We ran HSE06 on a (010) slab of C4H6Mn2O6 [P21/c, no. 14] (O (out of H2O) termination above 2 H (out of H2O), O, C, Mn, C, HO, HO, C, Mn, C, O, H2O, H2O and O, from the bulk band edges) and found that its ionisation energy is 5.54 eV.
When a (010) slab of zirconium iron silicide (Zr3Fe2Si3) [Cmcm, no. 63] (2 Zr termination above 2 Si) is calculated with r2SCAN, the outward shift δz of outer Zr atoms with respect to mid-slab is -0.21 angstrom.
We ran HSE06 on interstitial Be in ZnBe3Se4 [P-43m] and found that its (-/2-) thermodynamic transition level above the valence band edge is 3.10 eV and its (-/2-) thermodynamic transition level below the conduction band edge is 0.46 eV.
We ran r2SCAN with HSE06 band edges on Er substituting for In in indium titanium oxide (In2Ti2O7) [C2/m, no. 12] (at the defect's most favorable μ limit) and found that its formation energy (EF = Eg/2) is 0.01 eV.
We ran HSE06 on a H interstitial defect in I1 Li2 O6 Sc1 [R3, no. 146] and found that its (+/-) thermodynamic transition level above the valence band edge is 3.35 eV and its (+/-) thermodynamic transition level below the conduction band edge is 1.31 eV.
When a (101) slab of D022 vanadium trialuminide (Al termination above V) is calculated with r2SCAN, the work function Φ is 4.35 eV.
When As on Se's site in InGeSe [R-3m] is calculated with r2SCAN+rVV10 with HSE06 band edges, the (0/-) thermodynamic transition level above the valence band edge is 0.02 eV and the (0/-) thermodynamic transition level below the conduction band edge is 0.72 eV.
When interstitial Li in IrF3 [R-3c] (in the growth that favours it most) is calculated with r2SCAN with HSE06 band edges (remark: further charges may be stable), the E_form at the VBM (q = +1) is 1.03 eV and the E_form at the VBM (q = 0) is 3.16 eV.
When Hg vacancy in HgCd2S3 [Cc] (in the growth that favours it most) is calculated with r2SCAN+rVV10 with HSE06 band edges (remark: further charges may be stable), the formation energy (EF = Eg/2) is 2.17 eV.
When a (100) slab of LaFe2Al8 intermetallic [Pbam, no. 55] (Al termination above 2 Al) is calculated with r2SCAN, the work function Φ is 3.81 eV.
In experiments on the (100) surface of HfC (Fm-3m), the work function is 3.26 eV (single crystal, (100) face, cold field emission tip, from FN slope and energy distribution, field emission FN plot). When a (100) slab of rock salt hafnium(IV) carbide (HfC termination above HfC) is calculated with r2SCAN, the work function Φ is 4.16 eV.
When a N–Hf defect pair (N_O–Hf_Al) in sapphire (aluminium oxide) is calculated with HSE06, the μ_spin(q = +2) is 0 μ_B, the μ_spin(q = +1) is 1 μ_B, the μ_spin(q = 0) is 0 μ_B, the μ_spin(q = -1) is 1 μ_B and the μ_spin(q = -2) is 0 μ_B.
We ran HSE06 on a (010) slab of strontium copper oxide (Sr16Cu8O23) [P-1, no. 2] (O (out of SrO) termination above Cu, Sr (out of SrO), O (out of SrO), O, Sr, O, Sr (out of SrO) and Cu, from the bulk band edges) and found that its electron affinity χ is 2.39 eV.
We ran r2SCAN+rVV10 on a (001) slab of La1 O1 Sb1 Se2 [P4/nmm, no. 129] (Se termination above Sb) and found that its surface formation energy is 0.24 J m⁻².
We ran HSE06 on La on Hf's site next to Y on Hf's site in HfO2 [Pca21] (remark: the host may rearrange around La_Hf–Y_Hf(+2)) and found that its μ_spin(q = +2) is 2 μ_B.
When K on Ba's site in Ba3Hf2O7 [I4/mmm] (site 4e at 0 0 0.19) is calculated with HSE06 (remark: further charges may be stable), the (+/-) thermodynamic transition level above the valence band edge is 0.59 eV and the (+/-) thermodynamic transition level below the conduction band edge is 4.60 eV.
We ran r2SCAN on a (20-1) slab of strontium titanium oxide (SrTi2O5) [C2, no. 5] (a half layer of Sr termination above O, from the bulk band edges) and found that its electron affinity χ is 2.70 eV.
We ran r2SCAN on Al as a dilute alloying solute in long-period superstructure ε-Cu3Sn (remark: it replaces Sn) and found that its solution energy at the solubility limit is 0.05 eV and its ΔV is -7.6 Å³ per solute atom.
We ran r2SCAN with HSE06 band edges on a H interstitial defect in Cd1 Cu2 S2 Se2 Sn1 [Fmm2, no. 42] and found that its (+/0) thermodynamic transition level above the valence band edge is 0.85 eV and its (+/0) thermodynamic transition level below the conduction band edge is 0.01 eV.
We ran r2SCAN with HSE06 band edges on Pr vacancy in PrBO3 [Pnma] (in the growth that favours it most) (remark: further charges may be stable) and found that its E_form at the VBM (q = +3) is 6.77 eV, its E_form at the VBM (q = +1) is 5.96 eV, its E_form at the VBM (q = 0) is 7.67 eV, its E_form at the VBM (q = -1) is 7.94 eV, its E_form at the VBM (q = -2) is 8.80 eV and its E_form at the VBM (q = -3) is 10.89 eV.
We ran r2SCAN on the (0001) surface of BaSr2V2O8 [R-3m] (ending in Sr over 3 O) and found that its surface formation energy is 0.75 J m⁻².
We ran r2SCAN with HSE06 band edges on Te substituting for Sb in Sb2O3 (diantimony trioxide) [Pccn, no. 56] and found that its (+/3-) thermodynamic transition level above the valence band edge is 2.10 eV and its (+/3-) thermodynamic transition level below the conduction band edge is 1.10 eV.
We ran r2SCAN on a (0001) slab of lithium platinum oxide (Li8PtO6) [R-3, no. 148] (3 Li termination above 3 O, from the bulk band edges) and found that its ionisation energy is 3.24 eV.
We ran HSE06 on a (110) slab of Ag2 Ge1 Hg1 S1 Te3 [Cm, no. 8] (a half layer of Te termination above Hg, from the bulk band edges) and found that its ionisation energy is 5.36 eV.